Calculated properties

When the reaction Ru(tmm)(CO)3* → Ru(tmm)(CO)2* + CO* on Ru(10-15) precovered with 8.9 CO per nm² (1.69 nm² cell, tmm: trimethylenemethane) is calculated with rev-vdW-DF2, the Ru-O distance in the transition state (breaking bond) is 2.53 Å, the magnitude of the transition state's imaginary frequency (rigid slab) is 39 cm-1, the net Bader charge on the adsorbate in the transition state is -1.19 e and the zero-point correction to the forward barrier is -0.07 eV.
When the surface step Ru(OH)(ads) → Ru(ads) + OH(ads) on RuAl(110) with mixed Al/Ru termination is calculated with rev-vdW-DF2, the Ru-O distance in the transition state (breaking bond) is 2.58 Å, the magnitude of the transition state's imaginary frequency (rigid slab) is 154 cm-1, the net Bader charge on the adsorbate in the transition state is -1.31 e and the zero-point correction to the forward barrier is 0.01 eV.